{"compound": "theta-aluminum oxide", "system": "substitutional Hf impurity at the Al site paired with a substitutional Mg impurity at the Al site, charge -1, spin 1/2, on the Al site with 6 O at a mean 1.93 Å and the Al site with 6 O at a mean 1.93 Å, about C1 symmetry, nucleus: Al with 6 O at 1.80 to 1.98 Å, 3.06 Å from the atom with the most spin", "method": "HSE06", "remark": "the isotropic part lacks core polarization", "aluminum-27 A-tensor principal value closest to zero [MHz]": 63.9, "principal ²⁷Al hyperfine coupling of second-largest magnitude [MHz]": 64.2, "principal ²⁷Al hyperfine coupling of largest magnitude [MHz]": 69.1}
{"compound": "wurtzite AlN", "space_group": "P63mc", "system": "Cr on Al's site, charge 0, spin 3/2, about Cs symmetry, nucleus: Al with 4 N at 1.85 to 1.90 Å, 3.15 Å from the atom with the most spin, mean of 2 alike", "method": "HSE06", "remark": "the isotropic part lacks core polarization", "aluminum-27 A-tensor principal value closest to zero [MHz]": 3.88, "principal ²⁷Al hyperfine coupling of second-largest magnitude [MHz]": 4.65, "principal ²⁷Al hyperfine coupling of largest magnitude [MHz]": 5.92}